Compound & Space group & System & Method & Remark & Result \\
\hline
trigonal yttrium oxyfluoride & - & substitutional sulfur impurity at the fluorine site ($\mathrm{S_{F}}$) & G0W0@r²SCAN + r²SCAN relaxation energies & an unsure finite-size correction; the host's gap may be too narrow; not converged with the cell's size; not checked against measurements & (3+/5+) CTL above the VBM 2.24 eV; (1+/3+) CTL above the VBM 2.26 eV \\
tetragonal ordered Ga$_{0.5}$Al$_{0.5}$Sb & P-4m2 & substitutional iridium impurity at the gallium site ($\mathrm{Ir_{Ga}}$), chemically ordered alloy & DD-RSH-CAM & spin-orbit coupling matters here, and is left out; less sure for a partly filled d or f shell; a lower state may be missing & (0/1+) CTL above the VBM 0.31 eV; (0/1+) CTL below the CBM 0.85 eV; (1-/0) CTL above the VBM 0.71 eV; (1-/0) CTL below the CBM 0.45 eV \\